First-principles data

We ran mBJ on K2Fe2AlGaH12 [C2] (-1.5% biaxial strain in the (001) plane) and found that its mean electron effective mass is 1.73 electron masses.
We ran PBEsol on YGa5AlN7 [R3m] and found that its mean electron effective mass is 0.33 electron masses.
We ran HSE06 on LuAP (LuAlO3) [R3m, No. 160] and found that its mean electron effective mass is 1.34 electron masses.
When H6MgPbSr [P3m1, No. 156] is calculated with LAK, the mean electron effective mass is 0.38 electron masses.
We ran AK13 on GeO5Sc2Sn [P3m1, No. 156] and found that its mean electron effective mass is 0.26 electron masses.
We ran MVS on Fr2NaLiTe2 [P-4m2] and found that its mean electron effective mass is 0.59 electron masses.
When BeCuGaSe3 [Cc, No. 9] is calculated with PBEsol, the mean electron effective mass is 0.12 electron masses.
When scheelite-type LuVO4 [I41/a] (-3.6% biaxial strain in the (110) plane) is calculated with PBEsol (remark: doubtful), the mean electron effective mass is 1.44 electron masses.
When BrF3PdTl2 [Amm2, No. 38] (shear strain of +4.5% between the [001] and [100] directions) is calculated with vdW-DF-cx, the mean electron effective mass is 0.92 electron masses.
We ran r2SCAN on cesium lead triiodide (CsPbI3) [Cmcm, No. 63] (with the lattice vectors of TlPbI3) and found that its mean electron effective mass is 0.47 electron masses.
When AuCd2GaS4 [I-42m, No. 121] is calculated with mBJ, the mean electron effective mass is 0.21 electron masses.
We ran SOGGA on B2GaNP2 [P3m1, No. 156] (remark: doubtful) and found that its mean electron effective mass is 0.24 electron masses.
When hafnium silicate (HfSiO4) [Cmmm, No. 65] (biaxially strained by -1.2% in the (010) plane) is calculated with PBEsol, the mean electron effective mass is 0.55 electron masses.
When germanium disulfide (GeS2) [P4_2/nmc, No. 137] (at 3 gigapascals) is calculated with PBEsol+D3(BJ), the mean electron effective mass is 0.23 electron masses.
When Al2Au2GeO6 [C2/m, No. 12] is calculated with r2SCAN, the mean electron effective mass is 0.58 electron masses.
When Hf2TiSiO8 [Cmm2] is calculated with GLLB-SC (remark: doubtful), the mean electron effective mass is 2.07 electron masses.
When Al2Cu3GaSe6 [C2, No. 5] is calculated with r2SCAN+D3(BJ) (remark: doubtful: the cells may differ in a second way, such as a distortion that only some of them made, so their differences needn't come from the stated change), the mean electron effective mass is 0.25 electron masses.
When Ge3SiC4 [P-6m2] (-1% uniaxial strain along [11-20]) is calculated with HLE16, the mean electron effective mass is 0.55 electron masses.
We ran rSCAN on YHfTaO6 [P-31c] and found that its mean electron effective mass is 1.17 electron masses.
We ran PBEsol on Bi2CaO6Zr [R3, No. 146] and found that its mean electron effective mass is 1.08 electron masses.
We ran r2SCAN+D4 on krypton (Kr) [Fm-3m, No. 225] and found that its mean electron effective mass is 0.47 electron masses. In experiments on Kr (solid, Fm-3m), the electron mass is 0.5 m_e (from Wannier series of methyl iodide impurity, impurity absorption spectra).
We ran BEEF-vdW on C6H2B2Cl2Se4 [P-1, No. 2] (-3% (001) biaxial strain, out-of-plane dimension fixed) and found that its mean electron effective mass is 1.17 electron masses.
When Ba2CaMoO6 [C2/m, No. 12] is calculated with HSE06 (remark: doubtful), the mean electron effective mass is 0.86 electron masses.
We ran r2SCAN on BaSrAg2O8 [P1] (on the lattice of BaSrCu2O8) (remark: doubtful) and found that its mean electron effective mass is 2.32 electron masses.
We ran r2SCAN on ordered Mg0.8Zn0.2S [R3m, No. 160] (+1.5% strain applied along the [11-20] axis) and found that its mean electron effective mass is 0.27 electron masses.
When Ga2N3Sc [Amm2, No. 38] is calculated with HLE16, the mean electron effective mass is 0.19 electron masses.
When magnesium cyanamide (MgCN2) [R-3m, No. 166] (biaxially strained by -0.5% in the (11-20) plane) is calculated with HSE06 (remark: doubtful), the mean electron effective mass is 0.87 electron masses.
When orthorhombic tridymite (silica) [C222_1, No. 20] (under uniaxial strain of +2% in the [100] direction, other dimensions fixed) is calculated with MS-B86bl, the mean electron effective mass is 0.57 electron masses. Experiment gives SiO2 (amorphous) an electron mass of 0.5 m_e (film, tunnelling effective mass, thermally grown thin oxide, Fowler-Nordheim tunnelling).
When CTe2 [Pnma] is calculated with mTASK, the mean electron effective mass is 0.93 electron masses.
When Pb2Ta2O7 [C2/m] is calculated with PBEsol, the mean electron effective mass is 1.01 electron masses.
When Li2NaRh3Se6 [R-3, No. 148] is calculated with TPSS, the mean electron effective mass is 0.29 electron masses.
We ran r2SCAN on beryllium diphosphide (BeP2) [P2_1/c, No. 14] (at 10 gigapascals) (remark: doubtful) and found that its mean electron effective mass is 0.40 electron masses.